Al2S3 (R-3c), neutral S interstitial, 30-atom cell, S-rich
functional: revPBE
remark: doubtful: it includes the strain energy of another functional's geometry
E_f: 3.6 eV

ordered Sc₀.₅In₀.₅N(110) (P4/mmm, No. 123), film 11.5 angstroms in thickness
functional: HSE06
remark: doubtful: the step to a band edge, which was taken from another method's bands, may not hold here
conduction band minimum below the vacuum level: 3.4 eV

ZnCd₂STe₂ (P3m1, No. 156)
functional: PBEsol
a-axis length: 4.332 Å
cell parameter along the c axis: 10.65 Å

MnNa₂Cl₄(010) (Pbam, No. 55), film 17.6 angstroms in thickness
functional: revPBE
conduction band minimum below the vacuum level: 3.0 eV

FeNiF4 (Cmmm)
functional: PBEsol
a-axis length: 6.639 Å
lattice parameter b: 6.745 Å
cell parameter along the c axis: 3.094 Å
crystal density: 4.568 g/cm^3
average nearest-neighbour interatomic distance: 2.006 Å
smallest interatomic separation: 2.000 Å

In₂CS(11-20) (R3m, No. 160), film 5.7 angstroms in thickness
functional: PET-OMAD-S (machine-learned potential)
γ_surf: 0.9 J/m^2

TaHf₃Se₇Te (P3m1, No. 156)
functional: r2SCAN
electronic DOS in a window of about ±0.4 eV centered on the Fermi energy: 0.257 states/eV per atom

LaYO3 (P3m1), (11-20) surface, 5.7 Å film
functional: HSE06@PBE
computed band gap E_g: 3.8 eV

VTiCN (R3m, No. 160), neutral H interstitial, supercell of 28 atoms
functional: PBE
electronic DOS in a window of about ±0.4 eV centered on the Fermi energy: 0.434 states/eV per atom

B2 RuAl(110), film 8.4 angstroms in thickness
functional: BLYP
workfunction: 4.3 eV

B₆N₃AsP₂ (Cm, No. 8)
functional: optB88-vdW
computed band gap E_g: 0.0 eV

MoHfCN (P3m1, No. 156), Sn atom occupying a Hf lattice site, substituted fraction x = 1/9
functional: r2SCAN
remark: doubtful: the average over energy may be far from the value at the Fermi level itself, and can even change the other way
electronic DOS in a window of about ±0.4 eV centered on the Fermi energy: 0.355 states/eV per atom

InAlO3 (R3c), neutral Al vacancy, 40-atom cell, from the pure elements
functional: PBE
E_f: 11.7 eV

NbTiZrN₃(010) (Imm2, No. 44), film 6.6 angstroms in thickness
functional: r2SCAN
workfunction: 2.5 eV

SnHfSe₄(001) (I4₁/a, No. 88), film 10.3 angstroms in thickness
functional: PBEsol
workfunction: 5.7 eV

Ti₂Zr(11-20) (P-6m2, No. 187), film 11.7 angstroms in thickness
functional: PBEsol
workfunction: 4.3 eV

Pt₂S₂SeTe (P3m1, No. 156), nanosheet, 1 ML
functional: LDA
remark: doubtful
ionization potential (IP): 5.6 eV

GeYSbTe₄, neutral Sb vacancy in a sheet, supercell of 28 atoms
functional: r2SCAN
remark: doubtful
workfunction: 5.4 eV

Mn2FeCo5 (C2/m)
functional: PET-OMat-S (machine-learned potential)
mean atomic volume: 11 Å3/atom

FeAs2 (Pnnm)
functional: GW (G0W0@PBE)
computed largest energy gap near the Fermi level: 0.409 eV
computed HOMO-LUMO energy gap ΔE_HL: 0.409 eV
observed: band gap = 0.22 eV (298 K)

LaAgPbSb (P4/nmm), Au substituting for Ag, 1 in 8
functional: MACE-MPA-0 (machine-learned potential)
substitutional energy: -0.5 eV

GeSi5N8 (I-4), neutral N vacancy (next to 1 Ge and 2 Si), 28-atom cell
functional: PBE
mean outward relaxation of the nearest neighbours around the defect: -0.084 Å
maximum displacement of a host atom from its unrelaxed position: 0.341 Å

PtTiSe₃Te, As atom occupying a Te lattice site in a sheet, 25% As doping
functional: PBEsol
remark: doubtful
workfunction: 4.7 eV

ordered Hf₀.₅Zr₀.₅O₂ (P-4m2, No. 115), Y atom occupying a Zr lattice site, substituted fraction x = 1/4
functional: PBEsol
a-axis length: 3.614 Å
cell parameter along the c axis: 5.147 Å
⟨d⟩ from the doped site to its 4 NNs: 2.265 Å
per-atom volume change ΔV/V_0: 1.905 %

Bi₂Ca(110) (Cmcm, No. 63), film 9.1 angstroms in thickness
functional: PBE
electronic DOS in a window of about ±0.2 eV centered on the Fermi energy: 0.391 states/eV per atom

SnGeSi2O8 (Pm)
functional: PBEsol
crystal density: 5.575 g/cm^3
average nearest-neighbour interatomic distance: 1.840 Å
a-axis length: 4.371 Å
lattice parameter b: 2.875 Å
cell parameter along the c axis: 8.901 Å
angle β between the conventional lattice vectors a and c: 90.13 degrees

trigonal Se (P3₂21, No. 154)
functional: PBE+rVV10L
computed largest energy gap near the Fermi level: 0.437 eV
computed HOMO-LUMO energy gap ΔE_HL: 0.437 eV
observed: band gap = 1.74 eV (hexagonal, 300 K, direct)

KCsBrI (Pmm2, No. 25), neutral K vacancy, biaxial ε_∥ = +1%, (100) plane in the ordered lattice's basis, cell size 32 atoms
functional: PBEsol+D3(BJ)
remark: doubtful: the moment doesn't fit the electron count, so bands are partly filled on this k-mesh
net spin magnetization integrated over the cell: 0.607 μ_B
largest single-site spin moment (m_max): 0.106 μ_B

Ge5Si2C (P3m1), (11-20) surface, 5.6 Å film
functional: r2SCAN
remark: doubtful
electronic DOS in a window of about ±0.2 eV centered on the Fermi energy: 0.205 states/eV per atom

YBr (P-3m1, No. 164)
functional: rVV10
formation energy per atom: -1.4 eV per atom

Ag₂Se(100) (Cmcm, No. 63), film 4.5 angstroms in thickness
functional: LDA
ionization potential (IP): 5.7 eV

CrYO₃ (Pnma, No. 62)
functional: RPBE
remark: not the ground state; doubtful: it includes the strain energy of another functional's geometry
formation energy per atom: -2.7 eV per atom